Compound  Space group  Functional  Result
sinkankasite (MnAl(HPO4)2(OH)·6H2O)  -  r²SCAN+U+rVV10  CB effective mass mn* within the layers 0.53 m0; electron effective mass mn* (density of states) 0.33 m0; effective density of states in the conduction band at room temperature 4.7e+18 per cm³; CB1–CB2 separation within the CBM spin channel 1.67 eV; absolute energy difference between the majority- and minority-spin conduction band edges 0.13 eV; density of states effective mass of holes 11 m0
BiFS  No. 62  r²SCAN+rVV10  CB effective mass mn* within the layers 0.35 m0; electron effective mass mn* (density of states) 1.2 m0; effective density of states in the conduction band at room temperature 3.4e+19 per cm³; energy distance from the lowest conduction band to the next 0.00 eV; effective mass of holes 0.90 m0; hole effective mass parallel to the layers 0.88 m0
BNO10Pb6  No. 59  r²SCAN+rVV10  CB effective mass mn* within the layers 1.4 m0; electron effective mass mn* (density of states) 2.0 m0; effective density of states in the conduction band at room temperature 7.3e+19 per cm³; energy distance from the lowest conduction band to the next 0.46 eV; effective mass of holes 3.3 m0; hole effective mass parallel to the layers 2.6 m0
Gd3NpO4Br4  Amm2  r²SCAN+rVV10  CB effective mass mn* within the layers 3.6 m0; electron effective mass mn* (density of states) 3.4 m0; effective density of states in the conduction band at room temperature 1.6e+20 per cm³; CB1–CB2 separation within the CBM spin channel 0.04 eV; density of states effective mass of holes 20 m0; effective density of states in the valence band at room temperature 2.2e+21 per cm³
C10H10LiNO3  No. 5  r²SCAN+rVV10  CB effective mass mn* within the layers 2.8 m0; electron effective mass mn* (density of states) 9.1 m0; effective density of states in the conduction band at room temperature 6.9e+20 per cm³; energy distance from the lowest conduction band to the next 0.00 eV; effective mass of holes 8.6 m0; hole effective mass parallel to the layers 7.6 m0
C8H6CdClN3O3S  No. 4  r²SCAN+rVV10  CB effective mass mn* within the layers 14 m0; electron effective mass mn* (density of states) 12 m0; effective density of states in the conduction band at room temperature 1.1e+21 per cm³; energy distance from the lowest conduction band to the next 0.00 eV; effective mass of holes 4.5 m0; hole effective mass parallel to the layers 3.1 m0
Cu3(TeO3)2Cl2  C2/m  r²SCAN+rVV10  CB effective mass mn* within the layers 1.3 m0; electron effective mass mn* (density of states) 2.3 m0; effective density of states in the conduction band at room temperature 8.5e+19 per cm³; CB1–CB2 separation within the CBM spin channel 0.05 eV; effective mass of holes 2.5 m0; hole effective mass parallel to the layers 2.2 m0
IOV  No. 59  r²SCAN+U+rVV10  CB effective mass mn* within the layers 1.9 m0; electron effective mass mn* (density of states) 6.4 m0; effective density of states in the conduction band at room temperature 4.1e+20 per cm³; CB1–CB2 separation within the CBM spin channel 0.00 eV; effective mass of holes 0.81 m0; hole effective mass parallel to the layers 0.54 m0
C4H8N2NiO6  No. 14  r²SCAN+U+rVV10  CB effective mass mn* within the layers 7.3 m0; electron effective mass mn* (density of states) 6.6 m0; effective density of states in the conduction band at room temperature 4.3e+20 per cm³; CB1–CB2 separation within the CBM spin channel 0.00 eV; effective mass of holes 14 m0; hole effective mass parallel to the layers 11 m0
C10H12CdN10O4S2  P21/c  r²SCAN+rVV10  CB effective mass mn* within the layers 34 m0; electron effective mass mn* (density of states) 14 m0; effective density of states in the conduction band at room temperature 1.3e+21 per cm³; energy distance from the lowest conduction band to the next 0.00 eV; effective mass of holes 12 m0; hole effective mass parallel to the layers 8.1 m0
HfTiN2Br2  Pmm2  r²SCAN+rVV10  CB effective mass mn* within the layers 0.36 m0; electron effective mass mn* (density of states) 1.5 m0; effective density of states in the conduction band at room temperature 4.4e+19 per cm³; energy distance from the lowest conduction band to the next 1.02 eV; effective mass of holes 0.52 m0; hole effective mass parallel to the layers 0.35 m0
TlHg2PdBr8  P-1  r²SCAN+rVV10  CB effective mass mn* within the layers 2.1 m0; electron effective mass mn* (density of states) 6.5 m0; effective density of states in the conduction band at room temperature 4.1e+20 per cm³; CB1–CB2 separation within the CBM spin channel 0.66 eV; effective mass of holes 3.8 m0; hole effective mass parallel to the layers 3.3 m0
C8H6AgN3O2  P21/c  r²SCAN+rVV10  CB effective mass mn* within the layers 3.6 m0; electron effective mass mn* (density of states) 4.9 m0; effective density of states in the conduction band at room temperature 2.7e+20 per cm³; energy distance from the lowest conduction band to the next 0.00 eV; effective mass of holes 11 m0; hole effective mass parallel to the layers 7.5 m0
ZrSnTe4  Cmc21  r²SCAN+rVV10  CB effective mass mn* within the layers 0.41 m0; electron effective mass mn* (density of states) 0.78 m0; effective density of states in the conduction band at room temperature 1.7e+19 per cm³; energy distance from the lowest conduction band to the next 0.00 eV; effective mass of holes 0.44 m0; hole effective mass parallel to the layers 0.36 m0
CaGe5Br12  C2/m  r²SCAN+rVV10  CB effective mass mn* within the layers 0.32 m0; electron effective mass mn* (density of states) 1.0 m0; effective density of states in the conduction band at room temperature 2.5e+19 per cm³; energy distance from the lowest conduction band to the next 0.64 eV; effective mass of holes 2.2 m0; hole effective mass parallel to the layers 2.0 m0
C12H12CaN2O8  No. 14  r²SCAN+rVV10  CB effective mass mn* within the layers 5.0 m0; electron effective mass mn* (density of states) 5.0 m0; effective density of states in the conduction band at room temperature 2.8e+20 per cm³; energy distance from the lowest conduction band to the next 0.00 eV; effective mass of holes 18 m0; hole effective mass parallel to the layers 16 m0